hydrogen-covered 2×1 silicon (001) surface, band of the rock of SiH2 bonded to two Si (the lower in wavenumber of 2 such; one mode per cell) at the reacting site before the step H* + H* → H2(g) (with both atoms from the first of two neighbouring top atoms that aren't dimerised (SiH-H and SiH-H); each site atom also has an outer H), 2.4 nm² cell by rev-vdW-DF2 (remark: not checked against measurements; less sure, as it couples to atoms that were held) => out-of-plane IR intensity per cell 0.0 km/mol